DFT results

We ran PET-OMat-S (machine-learned potential) on CrNiF6 (space group R-3, no. 148) (-3% biaxial strain in the (0001) plane) and found that its volume is 12 Å³/atom.